Simulation summary

monoclinic HfO2 (100) twin boundary, Y on Hf site, q = -1, areal solute density of 1 per 1.10 nm² by DD-PBE0 (remark: not checked against measurements; no finite-size charge correction) → segregation energy from a substitutional site in bulk HfO2 (negative if bound) (most stable site) -0.07 eV